Crystal & Case & Method & Remark & ²⁷Al principal hyperfine constant A$_{ii}$ (smallest in magnitude) [MHz] & Principal ²⁷Al hyperfine coupling of second-largest magnitude [MHz] & Largest-magnitude principal value of the ²⁷Al hyperfine tensor [MHz] \\
\hline
wurtzite aluminium nitride & chromium-on-aluminum substitution (Cr$_{\mathrm{Al}}$), charge -2, spin 5/2, about C3v symmetry, nucleus: Al with 4 N at 1.81 to 1.92 Å, 3.09 Å from the atom with the most spin, mean of 6 alike & HSE & the isotropic part lacks core polarization & 1.06 & 1.55 & 3.01 \\